Relaxed structures from a DFT study of B on Si's site at the Si core of the Lomer edge dislocation in SiC (F-43m)

They can include metastable forms and reference structures, such as a clean host or a free molecule. Learned potentials proposed many of the starting structures, and made any amorphous part.

The defect in the dipole's cell (BC280Si279, net moment 1 μB), relaxed in r2SCAN:
560
Lattice="15.3561 -15.482 -1.5404 15.3562 15.482 1.5401 0 0 12.3218" pbc="T T T"
Si 15.315 -13.821 0
C 13.917 -12.653 0.001
C 16.97 -12.727 0
Si 15.748 -9.399 0
Si 18.832 -9.45 -0.002
Si 12.737 -9.32 0.001
Si 9.729 -9.208 0.001
C 20.433 -8.356 -0.001
C 14.276 -8.265 0
C 17.316 -8.309 -0.001
C 8.188 -8.196 0.001
C 11.269 -8.207 0.001
Si 6.65 -5.157 -0.004
Si 9.715 -5.15 -0.007
Si 12.728 -5.068 -0.002
Si 15.729 -4.99 0
Si 18.819 -4.95 0
Si 21.966 -4.88 0
Si 25.123 -4.88 0
C 8.177 -4.156 -0.016
C 11.188 -4.051 -0.004
C 5.189 -4.045 -0.011
C 14.16 -3.905 0
C 17.212 -3.861 0
C 20.338 -3.791 0
C 26.75 -3.791 0
C 23.544 -3.693 0
Si 7.028 -1.042 -0.045
Si 9.325 -1.032 0.001
Si 4.18 -0.679 0.001
Si 12.19 -0.672 0.002
Si 1.129 -0.583 0
Si 15.245 -0.581 0.001
Si 18.352 -0.516 0
Si 28.736 -0.516 0
Si 21.549 -0.365 0
Si 25.539 -0.365 0
C 15.068 -14.907 1.541
Si 14.074 -11.564 1.541
Si 17.124 -11.634 1.541
C 18.762 -10.565 1.541
C 15.665 -10.491 1.541
C 12.677 -10.374 1.541
Si 8.186 -7.18 1.54
Si 11.267 -7.181 1.539
Si 14.284 -7.195 1.54
Si 17.326 -7.197 1.54
Si 20.435 -7.207 1.54
Si 23.544 -7.209 1.54
C 6.642 -6.171 1.539
C 9.728 -6.166 1.537
C 12.774 -6.114 1.539
C 15.787 -6.084 1.54
C 18.866 -6.077 1.54
C 21.988 -6.037 1.54
Si 8.182 -3.167 1.534
Si 5.252 -3.012 1.537
Si 11.119 -3.011 1.54
Si 14.037 -2.82 1.54
Si 17.094 -2.759 1.54
Si 20.255 -2.667 1.54
Si 26.833 -2.667 1.54
Si 23.544 -2.538 1.54
C 6.769 -2.042 1.522
C 9.599 -2.044 1.538
C 3.929 -1.759 1.541
C 12.442 -1.756 1.54
C 15.462 -1.67 1.54
C 18.557 -1.612 1.54
C 28.53 -1.612 1.54
C 21.77 -1.481 1.54
C 25.317 -1.481 1.54
Si 6.236 1.429 1.539
Si 10.137 1.438 1.541
Si 3.05 1.595 1.54
Si 13.325 1.599 1.541
Si 16.416 1.662 1.541
Si 19.438 1.757 1.541
Si 27.65 1.757 1.54
Si 22.255 2.084 1.541
Si 24.833 2.084 1.541
C 8.191 2.408 1.541
C 4.783 2.651 1.54
C 11.594 2.656 1.54
C 14.762 2.758 1.541
C 17.815 2.829 1.541
C 20.701 3.047 1.541
C 26.387 3.047 1.541
C 23.544 3.321 1.541
Si 6.624 5.942 1.54
Si 9.754 5.946 1.54
Si 12.904 6.04 1.54
Si 15.985 6.085 1.541
Si 18.995 6.162 1.541
Si 22.003 6.274 1.541
C 8.188 7.11 1.54
C 11.301 7.13 1.54
C 14.419 7.177 1.54
C 17.456 7.218 1.541
C 20.462 7.274 1.542
Si 19.004 10.418 1.535
Si 12.913 10.534 1.54
Si 16.003 10.493 1.541
C 14.519 11.622 1.54
C 17.57 11.576 1.541
Si 15.315 -13.821 3.081
C 13.917 -12.653 3.081
C 16.97 -12.727 3.081
Si 15.747 -9.398 3.081
Si 18.831 -9.45 3.083
Si 12.735 -9.317 3.081
Si 9.728 -9.206 3.081
C 20.433 -8.356 3.081
C 14.275 -8.263 3.081
C 17.315 -8.309 3.082
C 8.187 -8.192 3.081
C 11.267 -8.202 3.081
Si 6.649 -5.157 3.081
Si 9.721 -5.154 3.081
Si 12.731 -5.069 3.081
Si 15.73 -4.989 3.081
Si 18.82 -4.95 3.081
Si 21.966 -4.88 3.081
Si 25.122 -4.88 3.081
C 8.184 -4.166 3.081
C 5.18 -4.053 3.081
C 11.193 -4.054 3.081
C 14.162 -3.905 3.08
C 17.213 -3.861 3.08
C 20.338 -3.792 3.08
C 26.749 -3.791 3.081
C 23.544 -3.693 3.081
Si 7.034 -1.04 3.081
Si 9.332 -1.037 3.081
Si 4.177 -0.678 3.081
Si 12.194 -0.675 3.081
Si 1.126 -0.583 3.081
Si 15.248 -0.582 3.081
Si 18.353 -0.516 3.081
Si 28.734 -0.516 3.081
Si 21.55 -0.365 3.081
Si 25.538 -0.365 3.081
C 5.896 0.376 3.081
C 10.475 0.378 3.08
C 2.799 0.514 3.081
C 13.574 0.516 3.081
C 16.663 0.576 3.081
C 19.76 0.672 3.081
C 27.328 0.672 3.081
C 22.725 1.067 3.081
C 24.363 1.067 3.081
Si 8.189 3.576 3.081
Si 4.91 3.757 3.081
Si 11.468 3.762 3.081
Si 14.608 3.851 3.081
Si 17.658 3.918 3.081
Si 20.609 4.099 3.081
Si 26.478 4.099 3.081
Si 23.544 4.286 3.081
C 6.598 4.781 3.081
C 9.78 4.784 3.081
C 12.972 4.922 3.081
C 16.068 4.993 3.081
C 19.055 5.107 3.081
C 22.014 5.269 3.082
C 25.074 5.269 3.081
Si 11.298 8.279 3.081
Si 14.408 8.29 3.081
Si 17.448 8.29 3.08
Si 20.461 8.298 3.08
C 9.744 9.446 3.081
C 12.866 9.408 3.081
C 15.946 9.4 3.081
C 18.959 9.37 3.078
Si 14.637 12.724 3.081
Si 17.692 12.661 3.081
C 16.268 13.812 3.081
C 15.07 -14.907 4.621
Si 14.075 -11.565 4.621
Si 17.127 -11.636 4.623
C 18.768 -10.572 4.626
C 15.667 -10.492 4.622
C 12.678 -10.374 4.62
Si 8.186 -7.18 4.622
Si 11.267 -7.181 4.623
Si 14.284 -7.195 4.622
Si 17.325 -7.195 4.622
Si 20.436 -7.206 4.621
Si 23.544 -7.208 4.621
C 6.642 -6.171 4.623
C 9.728 -6.166 4.625
C 12.773 -6.114 4.622
C 15.786 -6.083 4.621
C 18.867 -6.076 4.621
C 21.988 -6.036 4.621
Si 8.182 -3.167 4.627
Si 5.252 -3.012 4.625
Si 11.119 -3.011 4.622
Si 14.037 -2.82 4.621
Si 17.094 -2.759 4.621
Si 20.255 -2.667 4.621
Si 26.833 -2.667 4.621
Si 23.544 -2.538 4.621
C 6.769 -2.042 4.64
C 9.599 -2.044 4.624
C 3.929 -1.759 4.621
C 12.442 -1.756 4.621
C 15.462 -1.67 4.621
C 18.557 -1.612 4.621
C 28.53 -1.612 4.621
C 21.77 -1.481 4.621
C 25.317 -1.481 4.621
Si 6.236 1.429 4.623
Si 10.137 1.438 4.62
Si 3.05 1.595 4.622
Si 13.325 1.599 4.62
Si 16.416 1.662 4.621
Si 19.438 1.757 4.621
Si 27.65 1.757 4.621
Si 22.255 2.084 4.621
Si 24.833 2.084 4.621
C 8.191 2.408 4.621
C 4.783 2.651 4.622
C 11.594 2.656 4.621
C 14.762 2.757 4.621
C 17.815 2.829 4.621
C 20.701 3.046 4.621
C 26.387 3.047 4.621
C 23.544 3.32 4.621
Si 6.623 5.942 4.622
Si 9.754 5.946 4.621
Si 12.904 6.04 4.621
Si 15.986 6.087 4.621
Si 18.996 6.164 4.621
Si 22.003 6.276 4.621
C 8.188 7.11 4.621
C 11.301 7.13 4.621
C 14.419 7.178 4.621
C 17.458 7.221 4.621
C 20.463 7.277 4.621
Si 19 10.414 4.621
Si 12.913 10.534 4.621
Si 16.002 10.494 4.621
C 14.518 11.622 4.621
C 17.568 11.576 4.621
Si 15.32 -13.822 6.161
C 13.92 -12.654 6.161
C 16.978 -12.731 6.163
Si 15.749 -9.399 6.161
Si 18.832 -9.449 6.163
Si 12.737 -9.32 6.161
Si 9.729 -9.208 6.161
C 20.434 -8.356 6.162
C 14.277 -8.265 6.161
C 17.316 -8.308 6.162
C 8.188 -8.196 6.16
C 11.269 -8.207 6.16
Si 6.65 -5.157 6.166
Si 9.715 -5.15 6.168
Si 12.728 -5.068 6.163
Si 15.729 -4.989 6.161
Si 18.819 -4.949 6.161
Si 21.966 -4.88 6.161
Si 25.123 -4.88 6.161
C 8.177 -4.156 6.178
C 11.188 -4.05 6.165
C 5.189 -4.045 6.173
C 14.159 -3.905 6.161
C 17.212 -3.86 6.161
C 20.338 -3.791 6.161
C 26.75 -3.791 6.161
C 23.544 -3.693 6.161
Si 7.028 -1.042 6.207
Si 9.325 -1.032 6.16
Si 4.18 -0.679 6.162
Si 12.19 -0.672 6.16
Si 1.129 -0.583 6.162
Si 15.245 -0.581 6.161
Si 18.352 -0.516 6.161
Si 28.736 -0.516 6.161
Si 21.549 -0.365 6.161
Si 25.539 -0.365 6.161
C 5.897 0.375 6.159
C 10.47 0.38 6.162
C 2.802 0.513 6.162
C 13.571 0.517 6.161
C 16.661 0.576 6.161
C 19.759 0.672 6.161
C 27.329 0.672 6.161
C 22.725 1.067 6.161
C 24.363 1.067 6.161
Si 8.191 3.576 6.161
Si 4.918 3.744 6.17
Si 11.467 3.762 6.161
Si 14.608 3.851 6.161
Si 17.658 3.918 6.161
Si 20.609 4.099 6.161
Si 26.479 4.099 6.161
Si 23.544 4.286 6.161
C 6.6 4.778 6.163
C 9.78 4.785 6.16
C 12.971 4.921 6.162
C 16.067 4.993 6.161
C 19.054 5.107 6.161
C 22.014 5.268 6.161
C 25.074 5.269 6.16
Si 11.298 8.279 6.161
Si 14.408 8.29 6.161
Si 17.448 8.29 6.163
Si 20.461 8.298 6.162
C 9.744 9.447 6.161
C 12.866 9.408 6.161
C 15.946 9.4 6.162
C 18.959 9.37 6.165
Si 14.637 12.724 6.161
Si 17.692 12.661 6.161
C 16.268 13.812 6.162
C 15.079 -14.907 7.701
Si 14.077 -11.565 7.701
Si 17.129 -11.636 7.701
C 18.769 -10.57 7.701
C 15.668 -10.493 7.701
C 12.679 -10.375 7.701
Si 8.187 -7.185 7.701
Si 11.27 -7.187 7.701
Si 14.286 -7.196 7.701
Si 17.326 -7.195 7.701
Si 20.436 -7.206 7.701
Si 23.545 -7.208 7.701
C 6.641 -6.179 7.701
C 9.732 -6.176 7.701
C 12.775 -6.117 7.702
C 15.787 -6.083 7.701
C 18.867 -6.076 7.701
C 21.989 -6.036 7.701
Si 8.159 -3.156 7.731
Si 5.27 -3.001 7.721
Si 11.112 -3.011 7.706
Si 14.034 -2.821 7.701
Si 17.092 -2.759 7.701
Si 20.254 -2.667 7.701
Si 26.834 -2.666 7.701
Si 23.544 -2.538 7.701
C 9.582 -2.037 7.71
C 3.934 -1.762 7.701
C 12.434 -1.756 7.7
C 15.457 -1.669 7.701
C 18.555 -1.612 7.701
C 28.532 -1.612 7.701
C 21.77 -1.481 7.701
C 25.318 -1.481 7.701
Si 6.262 1.384 7.721
Si 10.116 1.448 7.695
Si 3.062 1.591 7.704
Si 13.317 1.601 7.7
Si 16.413 1.663 7.701
Si 19.437 1.758 7.701
Si 27.652 1.757 7.701
Si 22.255 2.084 7.701
Si 24.834 2.084 7.701
C 8.204 2.406 7.698
C 4.803 2.626 7.714
C 11.588 2.654 7.702
C 14.758 2.756 7.702
C 17.813 2.829 7.701
C 20.701 3.046 7.701
C 26.388 3.046 7.701
C 23.544 3.321 7.701
Si 6.625 5.941 7.702
Si 9.755 5.946 7.701
Si 12.904 6.04 7.701
Si 15.985 6.085 7.701
Si 18.994 6.162 7.701
Si 22.003 6.274 7.701
C 8.189 7.11 7.702
C 11.301 7.13 7.701
C 14.419 7.178 7.701
C 17.456 7.218 7.701
C 20.462 7.274 7.701
Si 19.004 10.418 7.708
Si 12.913 10.534 7.702
Si 16.003 10.494 7.702
C 14.519 11.622 7.702
C 17.57 11.576 7.702
C 6.781 -1.98 7.823
Si 15.32 -13.822 9.242
C 13.92 -12.654 9.241
C 16.978 -12.731 9.24
Si 15.749 -9.399 9.241
Si 18.832 -9.449 9.24
Si 12.738 -9.32 9.241
Si 9.729 -9.209 9.242
C 20.434 -8.356 9.241
C 14.277 -8.265 9.241
C 17.316 -8.308 9.241
C 8.188 -8.197 9.242
C 11.27 -8.207 9.242
Si 6.647 -5.167 9.242
Si 9.722 -5.165 9.242
Si 12.73 -5.071 9.241
Si 15.729 -4.989 9.241
Si 18.819 -4.949 9.241
Si 21.966 -4.88 9.241
Si 25.123 -4.88 9.241
C 8.186 -4.186 9.242
C 5.179 -4.063 9.242
C 11.19 -4.056 9.241
C 14.159 -3.905 9.241
C 17.212 -3.86 9.241
C 20.338 -3.791 9.241
C 26.75 -3.791 9.242
C 23.544 -3.693 9.241
B 6.81 -1.149 9.242
Si 9.315 -1.06 9.242
Si 4.21 -0.695 9.242
Si 12.182 -0.685 9.242
Si 1.139 -0.586 9.242
Si 15.241 -0.583 9.241
Si 18.35 -0.516 9.241
Si 28.739 -0.516 9.241
Si 21.549 -0.365 9.241
Si 25.54 -0.365 9.241
C 6.028 0.253 9.242
C 10.412 0.387 9.241
C 2.828 0.508 9.242
C 13.554 0.518 9.242
C 16.655 0.577 9.241
C 19.757 0.672 9.242
C 27.332 0.672 9.241
C 22.725 1.067 9.242
C 24.364 1.067 9.242
Si 8.195 3.574 9.242
Si 4.919 3.746 9.242
Si 11.466 3.762 9.241
Si 14.606 3.851 9.241
Si 17.657 3.917 9.241
Si 20.609 4.099 9.241
Si 26.48 4.099 9.241
Si 23.544 4.286 9.241
C 6.603 4.777 9.242
C 9.781 4.785 9.242
C 12.971 4.921 9.242
C 16.067 4.992 9.241
C 19.054 5.107 9.241
C 22.014 5.268 9.241
C 25.075 5.268 9.241
Si 11.298 8.279 9.242
Si 14.408 8.29 9.242
Si 17.446 8.287 9.241
Si 20.459 8.294 9.241
C 9.744 9.447 9.242
C 12.866 9.408 9.242
C 15.946 9.4 9.242
C 18.956 9.364 9.242
Si 14.64 12.724 9.242
Si 17.697 12.659 9.241
C 16.273 13.811 9.242
C 6.781 -1.98 10.661
C 15.07 -14.907 10.782
Si 14.076 -11.565 10.782
Si 17.128 -11.637 10.78
C 18.768 -10.572 10.777
C 15.668 -10.492 10.781
C 12.678 -10.375 10.782
Si 8.187 -7.185 10.782
Si 11.27 -7.187 10.783
Si 14.285 -7.196 10.781
Si 17.326 -7.196 10.781
Si 20.436 -7.206 10.781
Si 23.544 -7.208 10.782
C 6.641 -6.179 10.783
C 9.732 -6.176 10.782
C 12.775 -6.117 10.781
C 15.786 -6.083 10.781
C 18.867 -6.076 10.781
C 21.988 -6.036 10.782
Si 8.159 -3.156 10.753
Si 5.27 -3.001 10.764
Si 11.112 -3.011 10.777
Si 14.034 -2.821 10.782
Si 17.092 -2.759 10.782
Si 20.254 -2.667 10.782
Si 26.834 -2.666 10.782
Si 23.544 -2.538 10.782
C 9.582 -2.037 10.774
C 3.934 -1.762 10.784
C 12.434 -1.756 10.783
C 15.457 -1.669 10.782
C 18.555 -1.611 10.782
C 28.532 -1.612 10.782
C 21.77 -1.481 10.782
C 25.318 -1.481 10.782
Si 6.262 1.384 10.763
Si 10.116 1.448 10.788
Si 3.062 1.591 10.78
Si 13.317 1.601 10.783
Si 16.413 1.662 10.782
Si 19.437 1.758 10.782
Si 27.652 1.757 10.782
Si 22.255 2.084 10.782
Si 24.834 2.084 10.782
C 8.204 2.406 10.785
C 4.803 2.626 10.77
C 11.588 2.653 10.781
C 14.758 2.756 10.781
C 17.813 2.829 10.782
C 20.701 3.046 10.782
C 26.388 3.046 10.782
C 23.544 3.321 10.782
Si 6.625 5.941 10.781
Si 9.755 5.946 10.782
Si 12.904 6.04 10.782
Si 15.985 6.085 10.782
Si 18.994 6.162 10.782
Si 22.002 6.273 10.782
C 8.189 7.11 10.782
C 11.301 7.13 10.782
C 14.419 7.177 10.782
C 17.456 7.218 10.782
C 20.461 7.273 10.782
Si 18.999 10.41 10.782
Si 12.913 10.534 10.782
Si 16.003 10.494 10.782
C 14.52 11.622 10.782
C 17.57 11.576 10.782
C 5.897 0.375 12.325
C 10.47 0.38 12.321
C 2.802 0.513 12.322
C 13.571 0.517 12.322
C 16.661 0.576 12.322
C 19.759 0.672 12.322
C 27.329 0.672 12.322
C 22.725 1.067 12.322
C 24.363 1.067 12.322
Si 8.191 3.576 12.322
Si 4.918 3.744 12.314
Si 11.467 3.761 12.322
Si 14.607 3.85 12.322
Si 17.657 3.917 12.322
Si 20.609 4.099 12.322
Si 26.479 4.099 12.322
Si 23.544 4.286 12.322
C 6.6 4.778 12.321
C 9.78 4.785 12.323
C 12.971 4.921 12.322
C 16.067 4.992 12.322
C 19.054 5.107 12.322
C 22.014 5.268 12.322
C 25.075 5.268 12.322
Si 11.298 8.279 12.322
Si 14.408 8.29 12.322
Si 17.446 8.287 12.323
Si 20.459 8.294 12.323
C 9.744 9.447 12.322
C 12.866 9.408 12.322
C 15.946 9.4 12.322
C 18.956 9.364 12.322
Si 14.64 12.724 12.322
Si 17.697 12.659 12.323
C 16.273 13.811 12.322
